First-principles data

Task: estimate the DFT code (r2SCAN) result for CuAlO2 with 50% CuGaO2, doped with 10^20.14 cm⁻³ Mg, grown at 950 °C with anion share 0.7 and copper share 1 and 10^−2 bar of hydrogen, annealed at 600 °C (remark: hydrogen from H2 or its compound with the anion, whichever gives it the lower chemical potential).
Answer: log10 of the free hole concentration p in cm⁻³ 19.40 and compensating charge density (log10 of the value in cm⁻³) 13.88

Q: What does band alignment in G0W0 (on r2SCAN's bands) give for the TiMg4Pb3O12 (11-20) surface (R3, No. 146)?
A: The G₀W₀ ionisation potential (IP) is 8.58 eV and the EA (G0W0, most stable surface) is 5.34 eV.

Task: estimate the r2SCAN meta-GGA result for PtBa2 (R-3m, No. 166).
Answer: volume per atom 46.0 Å³ per atom

Task: estimate the r2SCAN meta-GGA result for the PbPd2Ba2 (100) surface (C2/c, No. 15).
Answer: vacuum work function 2.12 eV

As measured, CdBr2 (R-3m) has a density of 5.19 g/cm³ (298 K) and a cohesive energy of 156.4 kcal/mol, or 2.261 eV per atom (298 K).
Task: estimate the r2SCAN+rVV10 result for cadmium bromide (P-3m1, No. 164).
Answer: density 5.25 g/cm³, formation energy with respect to competing phases -110 meV atom⁻¹ and atomisation energy per atom 2.48 eV atom⁻¹

Task: estimate the VASP (r2SCAN) result for Zn-doped GaAs (1.1×10¹⁵ cm⁻³) under +0.51% strain (remark: the next with an even envelope).
Answer: spacing to the next energy level 16.6 meV

Q: What does r2SCAN meta-GGA give for HfO2: monoclinic HfO2 with 2 N added and 1 O removed, in charge state −2, structure f51c13?
A: The energy difference ΔE with respect to the starting configuration is -2.57 eV.

Task: estimate the r2SCAN meta-GGA result for Nd2NiRhC4 (Pmm2).
Answer: density 7.49 g/cm³, formation energy with respect to competing phases -10 meV atom⁻¹ and electronic density of states at the Fermi level N(EF) 0.25 per eV per atom

Experimentally, AgInS2 (I-42d) has a band gap of 1.87 eV (tetragonal chalcopyrite).
Task: estimate the r2SCAN meta-GGA result for chalcopyrite silver indium sulfide (I-42d, No. 122).
Answer: theoretical energy band gap 0.82 eV

Task: estimate the VASP (PBE, half hole) result for Br–Si–Si–NH2 dimers at +2% strain.
Answer: N 1s CLS -0.51 eV

Task: estimate the r2SCAN meta-GGA result for ErCoGa2 (Cmcm) (remark: 4f moments left out).
Answer: magnetization M 0.00 μ_B/atom

Q: What does r2SCAN meta-GGA give for SnPd2Mg (Fm-3m, No. 225)?
A: The theoretical energy band gap is 0.00 eV.

Task: estimate the r2SCAN+rVV10 result for Al4GeAs2I2 (I-4m2, No. 119).
Answer: formation enthalpy -0.40 eV atom⁻¹

Task: estimate the r2SCAN meta-GGA result for cubic perovskite AgMgF3 (Pm-3m).
Answer: formation enthalpy -2.76 eV atom⁻¹

Task: estimate the r2SCAN+rVV10 result for Cs2TiI6 (Fm-3m).
Answer: density 4.79 g/cm³, formation energy with respect to competing phases -60 meV atom⁻¹ and atomisation energy per atom 3.02 eV atom⁻¹

Task: estimate the r2SCAN meta-GGA result for the Pd4P (110) surface (Cmmm, No. 65).
Answer: specific surface energy 1.36 J m⁻²